First-principles data

Formula	Space group	System	Method	(V − V0)/V0 [%]
LiNaAs2F12	R-3m, #166	at a pressure of 1.5 GPa	PBE	-4.716
LiBS2	R3m	at 6 GPa	PBE	-8.113
TiSi3C4	P3m1, #156	at a pressure of 4.5 GPa	PBEsol	-2.076
PbNi2Co2Ge	P3m1, #156	at a pressure of 10 GPa	PBEsol	-5.671
Sr2PbMgNb2O9	P-3m1	at 5 GPa	PBE	-3.342
ZrTaWN3	P3m1	at 10 GPa	r2SCAN	-2.866
tetragonal Al3Zr	-	at a pressure of 10 GPa	r2SCAN	-7.465
γ-CuTi	P4/nmm, #129	at a pressure of 3 GPa	PBE	-2.167
HfPbO2S	P4/mmm, #123	at a pressure of 9 GPa	LDA	-5.706
ordered Ge0.5Sn0.5O	P4/nmm, #129	at a pressure of 8 GPa	rev-vdW-DF2	-13.67
TiPbO2S	P4/mmm, #123	at a pressure of 2.5 GPa	PBEsol	-1.978
MoNbN2	P-6m2, #187	at a pressure of 7.5 GPa	PBEsol	-2.010
AlBi2Pd3I2	I-4m2, #119	at a pressure of 4.5 GPa	PBE+D3(BJ)	-7.105
Ag3AsSe3	R3c, #161	at a pressure of 4.5 GPa	r2SCAN	-11.03
ZrSnS3Se	P3m1	at 4.5 GPa	PBE+D3(BJ)	-9.014
NbTaO5	I4mm, #107	at a pressure of 8 GPa	PBEsol	-5.062